reaction Al(CH3CH(CH2)CH3)2(Cp)* → Al(CH3CH(CH2)CH3)(Cp)* + CH3CH(CH2)CH3* on Al-terminated NiAl(100) by rev-vdW-DF2 → Al-C distance in the transition state (breaking bond) 3.61 Å, magnitude of the transition state's imaginary frequency (rigid slab) 88 cm-1, net Bader charge on the adsorbate in the transition state -3.12 e, zero-point correction to the forward barrier -0.04 eV
In-Ga-Zn oxide (amorphous, 4:2:3 metal atomic ratio), In atom (bonded to 5 O; to 6 O without the defect; 2.75 Å from the defect) at an O vacancy holding one H (charge -1; as H on metal; the missing O was bonded to 3 In and 1 Zn; nearest metals In at 2.0 Å, In at 2.0 Å, Zn at 2.3 Å, In at 2.7 Å and Zn at 3.2 Å) by r2SCAN (remark: such values missed their lab check, which had only other elements; a learned potential made the glass; it may ionize in a larger cell; metals trap two of the electrons, and in HSE06 such forms are almost never as stable as charge +1) → quadrupole coupling C_Q of ¹¹⁵In -159 MHz, field-gradient asymmetry η 0.16
glassy La2Hf2O7, reaction Hf-O + NH3 → Hf-NH2 + H-O of one molecule with one Hf-O bond, single typical site, bond length 2.02 Å, target Hf coordination: 6 O, leaving O coordination: 2 Hf and 1 La, angles to the bond at O: 104°, 138° by transition-state theory on r²SCAN+rVV10 (remark: not checked against measurements; a learned potential made the glass; other bonds change too; may be several orders of magnitude too high; the search is unsure in glasses with a metal; includes the molecule's move from another atom, where it may react more easily; the attacked bond doesn't fully break; no tunnelling or back reaction) → log10 of the rate constant in s⁻¹ (once the molecule is beside the bond, 25 °C) -3.6
HfO2(-111) (monoclinic, clean surface), one impact of a neutral 25 eV N atom, perpendicular impact, aimed 0.80 Å laterally from an O atom 1.2 Å beneath the top and 1.59 Å from a Hf atom 1.2 Å beneath the top, 0 K slab, at the instant of greatest force on the projectile by r2SCAN (remark: not checked against measurements; one trajectory, not a mean) → potential energy (relative to the slab at rest and the projectile far away) 9.19 eV